DFT results

rev-vdW-DF2//PBE0-D3(BJ) gives the gas-phase reaction Zr(CH3)2Cp2 → Zr(CH3)2Cp + Cp (remark: not checked against measurements) a reaction enthalpy at 298 K of 415.8 kJ/mol.
r2SCAN-D4//PBE0-D3(BJ) gives the gas-phase reaction Co(EtCp)2 + HF → Co(EtCp)F + EtCpH (remark: not checked against measurements; a ground state's spin is unsure) a reaction enthalpy at 298 K of 98.7 kJ/mol.
PBE0-D3(BJ)//ωB97X-D3(BJ) gives the gas-phase reaction RuCp2 + SiH(OSiH3)3 → RuHCp + Si(OSiH3)3(cyclo[CHCHCHCHCH]) (second reactant: a molecular model of a hydride; surface modeled: silica) (remark: not checked against measurements) a reaction enthalpy at 298 K of 330.1 kJ/mol.
CCSD(T)//ωB97X-D3(BJ) (ωB97X-V for some structures) gives the O-atom transfer Ru(C6H6)(g) + N2O(g) → RuO(C6H6)(g) + N2(g) (remark: the same calculation in ωB97M-V missed its lab check on transition metals' reaction enthalpies) a reaction enthalpy at 298 K of -381.8 kJ/mol.
ωB97M(2)//PBE0-D3(BJ) gives the gas-phase reaction SiCl3N(CH3)2 → SiCl3NCH3 + CH3 a reaction enthalpy at 298 K of 373.4 kJ/mol.
PBE0-D3(BJ) gives the gas-phase reaction S(NEtMe)2 → S(NHMe)(NEtMe) + C2H4 (remark: not checked against measurements) a reaction enthalpy at 298 K of 95.1 kJ/mol and a reaction entropy at 298 K and 1 bar of 168 J/(mol K).
PBE0-D3(BJ)//ωB97X-D3(BJ) gives the gas-phase reaction Si(CH3)2(N(CH3)2)2 + Si(OH)(NH2)3 → Si(CH3)2(N(CH3)2)(OSi(NH2)3) + HN(CH3)2 (second reactant: a molecular model of a silanol on nitride; surface modeled: silicon nitride) (remark: not checked against measurements) a reaction enthalpy at 298 K of -66.1 kJ/mol.
PBE0-D3(BJ)//ωB97X-D3(BJ) predicts that the gas-phase ligand exchange SiH(N(CH3)2)3 + AlH3 → SiH2(N(CH3)2)2 + AlH2(N(CH3)2) (remark: not checked against measurements) has a reaction enthalpy at 298 K of -28.3 kJ/mol.
ωB97M-V//PBE0-D3(BJ) gives the gas-phase reaction Ru(CH3)Cp(CO)2 → Ru(CH3)Cp(CO) + CO (remark: this method missed its lab check) a reaction enthalpy at 298 K of 193.3 kJ/mol.
PBE0-D3(BJ) predicts that the gas-phase reaction GeCl3(NHtBu) → GeCl3(NH2) + Me2C=CH2 (remark: not checked against measurements) has a reaction enthalpy at 298 K of 74.9 kJ/mol and a reaction entropy at 298 K and 1 bar of 191 J/(mol K).
CCSD(T)//PBE0-D3(BJ) predicts that the gas-phase reaction MoOBr4 → MoOBr3 + Br (remark: not checked against measurements) has a reaction enthalpy at 298 K of 128.0 kJ/mol.
r2SCAN+rVV10//PBE0-D3(BJ) gives the gas-phase reaction cyclo[C(CH2CH3)(SiI3)CHCHCHCH] → cyclo[C(CHCH3)CHCHCHCH] + SiHI3 (remark: not checked against measurements) a reaction enthalpy at 298 K of 117.1 kJ/mol.
PBE0-D3(BJ)//ωB97X-D3(BJ) predicts that the gas-phase protolysis WOF4 + HCOOH → WO(HCOO)F3 + HF (remark: the same calculation in ωB97M-V missed its lab check on transition metals' reaction enthalpies) has a reaction enthalpy at 298 K of 19.9 kJ/mol.
r2SCAN-D4//PBE0-D3(BJ) gives the gas-phase reaction Al(EtCp)(CH3)2 → Al(cyclo[C(CH2)CHCHCHCH])(CH3)2 + CH3 (remark: not checked against measurements) a reaction enthalpy at 298 K of 274.8 kJ/mol.
PW6B95-D3(BJ)//ωB97X-D3(BJ) predicts that the homogeneous gas-phase protolytic reaction between TaF5 and HCOOH producing Ta(HCOO)F4 and HF (remark: the same calculation in ωB97M-V missed its lab check on transition metals' reaction enthalpies) has a reaction enthalpy at 298 K of 0.6 kJ/mol.
PBE0-D3(BJ) predicts that the gas-phase reaction Si(nPr)(OMe)3 + H2O → Si(OH)(OMe)3 + C3H8 has a reaction enthalpy at 298 K of -105.3 kJ/mol and a reaction entropy at 298 K and 1 bar of 15 J/(mol K).